Computed values

PBEsol run on Cu (space group Fm-3m), randomly placed F atoms on Cu sites, 12.0 per 100 lattice sites (remark: the lattice partly rebuilt itself on relaxing) finished: d_min(F–F) = 2.40 Å, shortest F–Cu distance = 1.94 Å, d_min(Cu–Cu) = 2.24 Å
BEEF-vdW on rev-vdW-DF2 geometries run on uncovered (0001) surface of the hexagonal phase of La2O3, ordered monolayer of the thiol C8H18S (R-SH → RS* + H*, R = octyl, H* on a surface anion), 2.99 molecules per nm², 2 per cell (remark: this kind of calculation missed its lab check; such changes were mostly too negative; includes a rearrangement of the surface) finished: work function change upon coating (vacuum level shift, no band bending) = -0.31 eV
r2SCAN run on wurtzite AlN with Zn on 8.33% of the cation sites and Ti on 8.33% of the cation sites, (0001) film at -3% biaxial strain, one quasi-random Al40Zn4Ti4N48 cell, uniform polarization reversal through the layered hexagonal structure (remark: not checked against measurements) finished: energy barrier to polarisation reversal, ΔEb = 597.8 meV per formula unit, energy of the switched state relative to the initial state, with the dopant sites unchanged = 4.5 meV per formula unit, c-axis spontaneous polarization, half the polarization change on switching = 145.5 μC/cm²
r2SCAN+rVV10 run on single gold adatom on the germanium (100)-(2×1) surface with one hydrogen atom bonded to every dimer atom (remark: this method missed its lab check on metal adatoms; the adatom is metastable, as it's lower once it enters or rearranges the surface) finished: energy change on adsorbing an isolated atom on the surface (negative if bound) = -2.301 eV
r2SCAN molecular dynamics run on InP (space group F-43m), recoiling P atom, bonded to 4 In, 144-atom cell at 0 K, kicked about 3° off [100], 52° from pointing at a bonded neighbour, on a line that passes 1.9 Å from the In atom 4.5 Å ahead (remark: not checked against measurements; from the kinematics of one head-on collision with a free atom) finished: minimum incident Xe ion energy to transfer the threshold displacement energy (any surviving defect) = 16.8 eV, knock-on threshold Eth (incident electron energy, any stable defect) = 130 keV
LAK on r2SCAN geometries run on amorphous gallium-zinc oxide (1:1 Ga:Zn), O atom (of a hydroxyl; neighbours Zn at 1.91 Å (which has 4 O), Zn at 1.99 Å (4 O), Ga at 2.35 Å (5 O); H at 0.993 Å; 0.99 Å from the defect) at interstitial H (charge +1; as a hydroxyl; nearest metals Zn at 2.2 Å, Zn at 2.5 Å, Ga at 2.7 Å, Zn at 2.7 Å and Ga at 2.8 Å) (remark: such values missed their lab check; a learned potential made the glass; includes a lasting rearrangement of the glass; the sign means little, as η is near 1) finished: NQCC C_Q for ¹⁷O = -4.61 MHz, ηQ = 0.76
ωB97M-V//ωB97X-D3(BJ) run on gas-phase dissociation of the PCl2(NiPr2)⁺ cation to PCl2 plus a rearranged NiPr2⁺ (remark: not checked against measurements; the ion is at best metastable) finished: ΔE of dissociation at 0 K = -0.68 eV
r2SCAN run on amorphous In-Ga-Zn-O (In:Ga:Zn = 1:3:2), O atom (bonded to 3 Ga; 3.48 Å from the defect) at an O vacancy holding two H (charge 0; as two H on metals; the missing O was bonded to 1 Ga and 3 Zn; nearest metals Zn at 1.7 Å, Zn at 2.0 Å, Ga at 2.3 Å, Zn at 2.9 Å and Ga at 3.2 Å) (remark: not checked against measurements; a learned potential made the glass; with the core hole its sign may differ) finished: O 1s XPS binding energy shift (initial-state approximation) referenced to the mean of all O sites in the defect-free film = 0.29 eV, initial-state contribution to the O 1s binding energy shift, referenced to the same atom with no defect present = -0.44 eV
HSE06 on r2SCAN geometries run on amorphous indium-zinc oxide (2:1 In:Zn), In atom (bonded to 5 O; 2.81 Å from the defect) at interstitial H (charge -1; as H on metal; nearest metals Zn at 1.6 Å, Zn at 2.2 Å, Zn at 2.7 Å, In at 2.8 Å and Zn at 3.0 Å) (remark: such values missed their lab check, which had only other elements; a learned potential made the glass; usually not the lowest form at this charge; includes a lasting rearrangement of the glass) finished: indium-115 quadrupolar coupling C_Q = 366 MHz
PBEsol on HSE06 geometries run on baddeleyite (ZrO2), interstitial O paired with Cl replacing O, charge -2, spin 1/2, on the O site with 3 Zr at a mean 2.09 Å, about C1 symmetry, nucleus: Zr with 7 O at 2.05 to 2.28 Å, 5.63 Å from the atom with the most spin (remark: not checked against measurements) finished: ⁹¹Zr nuclear quadrupole coupling constant (NQCC) = -23.9 MHz
r2SCAN run on amorphous In-Ga oxide (In:Ga = 1:1), 36 Ga atoms, defect-free, quenched sample 6 (remark: such values missed their lab check; a learned potential made the glass) finished: overall mean magnitude of the ⁷¹Ga NMR quadrupolar coupling C_Q = 17.6 MHz, mean absolute ⁷¹Ga C_Q of the 17 GaO4 sites = 16.9 MHz, mean absolute ⁷¹Ga C_Q of the 17 GaO5 sites = 18.0 MHz
RPBE//rev-vdW-DF2 run on Al(C2H5)Br2 on Al-terminated D0₂₃-ZrAl3(110) (remark: the same calculation in rev-vdW-DF2 missed its lab check on binding energies) finished: ΔG_ads (harmonic approximation, 200 °C, 10 Pa) = 0.29 eV, ΔG_ads (harmonic approximation, 300 °C, 10 Pa) = 0.56 eV, ΔG_ads (harmonic approximation, 400 °C, 10 Pa) = 0.84 eV
HSE06 ΔSCF on r2SCAN+rVV10 geometries run on α-Al2O3(0001) with mixed termination after chlorination, 5.1 terminal Cl and 5.1 bridging OH per square nanometre, surface Al atom (bonded to 3 O and Cl, and to O of the adsorbate; 1.8 Å below the adsorbate-free surface's top heavy atom) beside the adsorbed product of the step O-H* + AlMe2(OiPr) → O-AlMe(OiPr)* + CH4, coverage 0.73 per nm² (remark: its lab check passed, but had no case like this; the product may have lower forms) finished: Al 2p3/2 core-level shift with respect to the substrate line = 0.40 eV
r2SCAN+rVV10 run on OH-covered amorphous SiO2 (4.1 nm⁻²), etch step (*O)3Si(OH) + HF(g) + HF(g) → (*O)3SiF + HF(g) + H2O(g) (HF replacing OH, with a second HF as the proton's relay), at a site where one Si atom starts bonded to O at 1.59, O at 1.61, O at 1.64, O at 1.65 Å, 1.45 nm² cell (remark: one patch of a glass that a learned potential made; one site of one small amorphous model; the surface is metastable, as it has a lower form) finished: ZPE(TS) − ZPE(adsorbed state) = 0.00 eV, zero-point vibrational energy correction to the TS energy, with separated reactants as the zero of energy = 0.16 eV, zero-point correction to the co-adsorption energy of both molecules before reaction = 0.17 eV, zero-point energy correction to the reaction energy, from separated reactants to separated products = 0.00 eV
rev-vdW-DF2 run on reaction Ni(Me-amd)2* → Ni(Me-amd)* + Me-amd* on Ni(111), Me-amd: N,N'-dimethylacetamidinate (remark: the barrier may be too low, as DFT didn't follow the whole path) finished: length of the breaking Ni-N bond in the transition state = 2.97 Å, absolute value of the transition-state imaginary frequency, frozen slab = 51 cm-1, net charge on the adsorbate at the saddle point (Bader partitioning) = -0.58 e, ZPE correction to the forward barrier = -0.06 eV
r2SCAN run on BN (space group F-43m), Cu on B's site, net spin 1 μB at charge -1 and 0 μB at charge -2 (remark: such energies were too low in their lab check) finished: Eem for electron capture at q = -1 (vertical, if radiative) = 1.44 eV, Franck-Condon photoionization energy for electron release from charge -2 = 2.26 eV, vertical transition energy for radiative hole capture, initial charge state -2 = 2.74 eV, vertical photoionization energy for hole emission from charge state -1 = 3.56 eV
r2SCAN run on initially bare β-Si3N4(10-10), then modified (2 N replaced by 3 O: 3.0 per nm²), recoil ejection of Si from the surface, kick along the outward normal to the Si atom, which has 1 Si-N and 3 Si-O bonds to the surface and lies 1.04 Å below the highest atom, 1.32 nm² cell at 0 K finished: d(Si–N) for the bond to the surface before the kick = 1.74 Å, mean Si-O bond length between it and the substrate before the kick = 1.68 Å, initial Bader charge of the Si recoil atom = 3.16 e, average net atomic charge (Bader) per N atom bonded to it before the recoil is applied = -2.28 e, average net atomic charge (Bader) per O atom bonded to it before the recoil is applied = -1.60 e
PBEsol on HSE06 geometries run on cubic Y2O3 (space group Ia-3, No. 206), Al replacing Y, charge +1, spin 1/2, on the Y site with 6 O at a mean 2.28 Å, about C1 symmetry, nucleus: Al with 4 O at 1.82 to 1.88 Å, part of the defect, 2.89 Å from the atom with the most spin (remark: the isotropic part lacks core polarization) finished: isotropic hyperfine parameter a for ²⁷Al = -6.83 MHz, ²⁷Al anisotropic hyperfine constant b (A∥ = a + 2b) = 0.37 MHz
HSE06 run on V_N with F added near the fully strained Al0.25Ga0.75N/GaN(0001) interface, 1.0 Å into the Al0.25Ga0.75N from interface 1, the Ga face, (0001), of GaN against Al0.25Ga0.75N (remark: one site in one model; a metastable level; this method missed its lab check) finished: (+2/+1) charge transition level above the VBM of GaN = 2.96 eV, (+1/0) charge transition level above the VBM of GaN = 2.52 eV
RPBE//rev-vdW-DF2 run on reaction Al(C2H5)(acac)* → Al(acac)* + C2H5* on Al-terminated NiAl(100), acac: acetylacetonate (remark: this method puts whole depositions too far uphill) finished: reaction energy with each species adsorbed separately = 0.49 eV
r2SCAN+rVV10 run on Ru(0001) with no preadsorbed species, band of the antisymmetric C-H stretch of CH2 bonded to C and three Ru (one mode per cell) at the reacting site before the step ZnEt* → Zn* + Et* (earlier: ZnEt2 dissociates at its bond to Et), 1.0 nm² cell finished: average interatomic distance in the bonds that stretch = 1.154 Å, bond-parallel Cartesian force constant k∥ between the two bonded atoms = 17.0 eV/Å²
r2SCAN+rVV10 run on (0001)-oriented wurtzite-phase ZnO, surface-hydroxylated to 5.6 bridging OH groups/nm², C atom (in C2H5; bonded to 2 H and C, and to Zn of the surface) of reacted AlEt3 (split into C4H10Al (on O) and C2H5 (on Zn)), coverage 0.92 per nm² (remark: the slab has an unscreened polarization field; other products may be lower) finished: shortest C–H bond length = 1.09 Å, max. C-H bond distance = 1.10 Å, C-C bond distance = 1.53 Å, C–Zn(surf) bond length = 2.00 Å, height relative to the topmost heavy atom of the surface before adsorption = 0.9 Å
RPBE on r2SCAN geometries run on WC (space group P-6m2, No. 187), Zn replacing C (remark: not checked against measurements) finished: heat of solution of zinc (references: bulk Zn, diamond-phase carbon) = 6.76 eV
LAK with a full core hole on r2SCAN geometries run on amorphous indium-gallium oxide (1:5 In:Ga), O atom (neighbours Ga at 1.84 Å (which has 4 O), Ga at 1.85 Å (5 O), Ga at 1.95 Å (5 O)), defect-free, quenched sample 2, 1 eV broadening, energy scale calibrated to ZnO's measured peak (remark: such values missed their lab check; a learned potential made the glass) finished: rising-edge energy at 0.25 Mb in the O K-edge absorption spectrum = 532.93 eV, centre of gravity of the oxygen K-edge X-ray absorption spectrum over 528–548 eV = 538.97 eV, energy position of peak 1 of 3 in the O K-edge X-ray absorption near-edge structure = 534.8 eV, photon energy of O K-edge absorption peak 2 of 3 = 537.4 eV, energy of the 3rd of 3 peaks in the O K-edge XAS spectrum = 542.1 eV
LDA on rescaled PBEsol geometries run on W (533) (space group Im-3m, No. 229), unreconstructed, vicinal to (211) (remark: not checked against measurements) finished: WF = 4.51 eV; vs experimental value: W (bcc, Im-3m): work function = 4.5 eV
r2SCAN on r2SCAN+rVV10 geometries run on a-Si4O5N2, reaction Si-O + HBr → Si-Br + H-O of one molecule with one Si-O bond, at one 1.64 Å bond picked for a low transition state and for a low product, with the attacked Si bonded to 3 O and 1 N, and the leaving O to 2 Si at an angle of 94° to the bond (remark: not checked against measurements; a learned potential made the glass) finished: reactant complex energy with respect to the isolated molecule and the empty glass = -0.08 eV
HSE06 on r2SCAN geometries run on amorphous indium-gallium oxide (2:1 In:Ga), Ga atom (bonded to 4 O; 3.61 Å from the defect) (the lower in coupling of 2 such) at an O vacancy holding two H (charge +2; as one H on metal and a hydroxyl; the missing O was bonded to 4 In; nearest metals In at 2.1 Å, In at 2.2 Å, In at 2.5 Å, In at 2.6 Å and Ga at 3.6 Å) (remark: such values missed their lab check; a learned potential made the glass) finished: quadrupole interaction constant C_Q of the ⁷¹Ga nucleus = 22.6 MHz
r2SCAN run on amorphous In-Ga-Zn-O (In:Ga:Zn = 4:2:3), O atom (bonded to 1 Ga and 2 Zn; 3.26 Å from the defect) at an O vacancy (charge 0; the missing O was bonded to 2 In and 1 Zn; nearest metals In at 1.8 Å, Zn at 2.0 Å, In at 2.1 Å, In at 3.5 Å and Ga at 3.5 Å) (remark: such values missed their lab check; a learned potential made the glass) finished: NQCC C_Q for ¹⁷O = 4.29 MHz, ηQ = 0.31
LAK on r2SCAN geometries run on AlAs (space group F-43m) doped with S to 1.4×10²¹ cm⁻³ (6.25% substitution of As), periodic array of neutral dopants, at the undoped r2SCAN lattice, no spin-orbit coupling (remark: the same calculation in HSE06 missed its lab check) finished: optical effective mass m*_opt from rigidly filling the undoped host's conduction band with as many electrons = 0.461 m₀, unscreened plasma energy of the undoped host in the rigid-band approximation at the same electron concentration = 2.02 eV
r2SCAN run on amorphous gallium-zinc oxide (1:2 Ga:Zn), O vacancy holding one H (charge 0; as H on metal; the missing O was bonded to 1 Ga and 2 Zn; nearest metals Zn at 1.7 Å, Ga at 1.9 Å, Zn at 2.3 Å, Zn at 3.2 Å and Zn at 3.4 Å) (remark: not checked against measurements; a learned potential made the glass; it may ionize in a larger cell; this form is never the stable one in HSE06) finished: overall ESR hyperfine broadening from In, Ga and H nuclei (standard deviation σ) = 80.2 mT, residual In, Ga and H hyperfine-induced ESR width without the dominant nucleus (SD of the full spectrum about its centre) = 3.0 mT, spin participation ratio (as a fraction of a cell of about 160 atoms) = 0.039
harmonic transition-state theory on rev-vdW-DF2 run on reaction TaCp(CO)4* + H* → Ta(CO)4* + CpH* on N-terminated ε-TaN(10-11) (remark: this method missed its lab check on barriers; only an estimate, as no saddle converged) finished: lg(kf/s⁻¹) at 200 °C, site-normalised, unit coverages = 4.5, lg(kf/s⁻¹) at 300 °C, site-normalised, unit coverages = 6.2, lg(kf/s⁻¹) at 400 °C, site-normalised, unit coverages = 7.4, log10 kb (s⁻¹ per site, unit coverages) at 300 °C = -5.0
LDA on r2SCAN+rVV10 geometries run on Si in place of Hf at the 180° domain wall on (010) in polar orthorhombic (Pca21) HfO2, with the tetragonal pattern kept and the polar layers in register, at +1% biaxial strain across the polar axis, charge 0, defect at (0, 0, 0) of the non-polar parent's cell, one defect per 53 Å² of wall, wall moving with oxygen staying in its cation tetrahedron (remark: not checked against measurements; may be far too low, as this method favours a form midway through the step) finished: domain-wall motion barrier without the defect, for the same wall area = 0.255 eV